DFT results

Compound, System, Functional, Remark, Harmonic O-H stretch wavenumber [cm-1], O-H bond length [Å], Bader charge of H [e]
low-density a-InGaZnO4 (4.75 g/cm³) with interstitial H, "charge state +1, H forms a hydroxyl on an O with one Zn (2.21 Å) and two In neighbours (2.26, 2.43 Å), nearest other O 2.42 Å from H", r2SCAN, a learned potential made the glass; this method's wavenumbers just missed their lab check, 3658, 0.973, 0.59